Within r2SCAN+U+rVV10, Fe₂Ni₂O₉Se₂ (No. 150) is found to have a shear modulus G of 36 GPa and a Young modulus of 91 GPa.

LiN₂P (No. 33) was studied in r²SCAN, where its shear modulus G equals 113 GPa and its Young modulus equals 268 GPa.

BBeW (No. 189) was studied in r²SCAN, where its shear modulus G equals 140.9 GPa and its Young modulus equals 363 GPa.

Within r²SCAN, CP₂V₄ (No. 55) is found to have a shear modulus G of 117 GPa and a Young modulus of 293 GPa.

Within r²SCAN, Be₁₆Ge₃Ir₄Pt (No. 215) is found to have a shear modulus G of 101.3 GPa and a Young modulus of 258 GPa.

Within r²SCAN, Al₂N₁₀ (No. 166) is found to have a shear modulus G of 2 GPa and a Young modulus of 7 GPa.

BeCrN₂ (No. 160) was studied in PBEsol, where its shear modulus G equals 189 GPa and its Young modulus equals 467 GPa.

Within r2SCAN+U+rVV10, CuSe2O5 (C2/c) is found to have a shear modulus G of 19 GPa and a Young modulus of 47 GPa.

AsCdRb (No. 62) was studied in r2SCAN+rVV10, where its shear modulus G equals 24 GPa and its Young modulus equals 60 GPa.

BiFe₃O₇Sr (No. 4) was studied in r2SCAN+U, where its shear modulus G equals 28 GPa and its Young modulus equals 75 GPa.

Within r²SCAN, TaFe5C (P4/mmm) is found to have a shear modulus G of 99 GPa and a Young modulus of 254 GPa.

FeGaAlRhO6 (P3m1) was studied in r2SCAN+U, where its shear modulus G equals 101 GPa and its Young modulus equals 265 GPa.

Co₃Cr₂H₆ (No. 12) was studied in r²SCAN, where its shear modulus G equals 73 GPa and its Young modulus equals 178 GPa.

F₃Fe₃O₅Sn (No. 6) was studied in r2SCAN+U, where its shear modulus G equals 72 GPa and its Young modulus equals 188 GPa.

Within r²SCAN, Sc2WFeOs4B2 (P4/mbm) is found to have a shear modulus G of 140 GPa and a Young modulus of 358 GPa.

Cu₃O₅Sn (No. 19) was studied in r2SCAN+U, where its shear modulus G equals 49 GPa and its Young modulus equals 132 GPa.